formula & symmetry & case & theory & lowest zone-center optical phonon frequency (negative if imaginary) [cm^-1] \\
\hline
Mo2Mn3Si & R-3m & on the lattice of Nb2Mn3Si & SevenNet-l3i5 (machine-learned potential) & 74.55 \\